* IrCoSb₂O₈ (P-1, #2): PBEsol+DMFT largest lasting moment of a d shell in the paramagnet 0.174 μB, largest instantaneous moment of a d shell 1.263 μB, mass enhancement of the quasiparticles 1.076
* CoHgC₄N₄S₄ (C2, #5): PBEsol+DMFT largest lasting moment of a d shell in the paramagnet 2.744 μB, largest instantaneous moment of a d shell 2.806 μB
* CaCoF4 (I41/a), (001) surface, 10.9 Å film: PBEsol+DMFT largest lasting moment of a d shell in the paramagnet 2.935 μB, largest instantaneous moment of a d shell 2.946 μB
* Pd₂B (001) surface (Pnnm, #58), 6.2-Å-thick slab: PBEsol+DMFT largest lasting moment of a d shell in the paramagnet 0.000 μB, largest instantaneous moment of a d shell 0.750 μB, mass enhancement of the quasiparticles 1.014
* FeMn₂As (F-43m, #216): PBEsol+DMFT largest lasting moment of a d shell in the paramagnet 2.789 μB, largest instantaneous moment of a d shell 3.089 μB
* geikielite (TiMgO₃) (R-3, #148): PBEsol+DMFT largest lasting moment of a d shell in the paramagnet 0.000 μB, largest instantaneous moment of a d shell 1.168 μB
* Fe₁₀Cr₃V (Amm2, #38): PBEsol+DMFT largest lasting moment of a d shell in the paramagnet 1.948 μB, largest instantaneous moment of a d shell 2.413 μB
* Ni₂Y₂O₇ (Fd-3m, #227): PBEsol+DMFT largest lasting moment of a d shell in the paramagnet 0.000 μB, largest instantaneous moment of a d shell 1.210 μB
* MoTaGe₂Si₂ (Amm2, #38): PBEsol+DMFT largest lasting moment of a d shell in the paramagnet 0.105 μB, largest instantaneous moment of a d shell 1.728 μB, mass enhancement of the quasiparticles 1.046
* chalcopyrite CuGaSe2 (I-42d), Ru substituting for Ga, 1 in 8: PBEsol+DMFT largest lasting moment of a d shell in the paramagnet 0.669 μB, largest instantaneous moment of a d shell 1.596 μB
* RuCo2Ni3Al6 (I4mm): PBEsol+DMFT largest lasting moment of a d shell in the paramagnet 0.330 μB, largest instantaneous moment of a d shell 1.350 μB
* angelellite (Fe₄As₂O₁₁): PBEsol+DMFT (remark: not the ground state) largest lasting moment of a d shell in the paramagnet 4.724 μB, largest instantaneous moment of a d shell 4.750 μB
* Co₅Ta (Cmmm, #65): PBEsol+DMFT largest lasting moment of a d shell in the paramagnet 0.553 μB, largest instantaneous moment of a d shell 1.540 μB
* Cu3P2O8 (R3), Ge substituting for P (site 2 of 2), 1 in 4: PBEsol+DMFT (remark: not the ground state) largest lasting moment of a d shell in the paramagnet 0.883 μB, largest instantaneous moment of a d shell 0.953 μB
* Nb2W5C2N5 (P-6m2), P substituting for N (site 3 of 3), 20% P: PBEsol+DMFT largest lasting moment of a d shell in the paramagnet 0.000 μB, largest instantaneous moment of a d shell 1.582 μB
* HfMn2Pt9 (P4/mmm), Ag substituting for Pt (site 4 of 4), 5.56% Ag: PBEsol+DMFT largest lasting moment of a d shell in the paramagnet 3.997 μB, largest instantaneous moment of a d shell 4.091 μB